Computed values

formula	symmetry	case	theory	result
iron cobalt boride (Fe3CoB4)	Pm, no. 6	-	PET-OMat-S (machine-learned potential)	cell volume per atom 7.9 Å³/atom
In2GaNAs2	Imm2	-	PBE	maximum first-shell bond length around indium 2.199 Å
intermetallic MnFePt	Fmm2, no. 42	-	MACE-MPA-0 (machine-learned potential)	Hill shear modulus 70.08 GPa; Young's modulus (Voigt–Reuss–Hill average) 177.2 GPa; maximum zone-centre vibrational frequency of the computational cell 210.8 cm-1; Poisson's ratio (Voigt–Reuss–Hill average) 0.264; longitudinal wave speed cL in a polycrystal 4.225 km s⁻¹; S-wave velocity of the polycrystalline material 2.392 km s⁻¹
molybdenum chromium nitride (Mo5CrN6)	C2/m, no. 12	(001) biaxial strain, ε = -1%	SevenNet-0 (machine-learned potential)	cell volume per atom 9.8 Å³/atom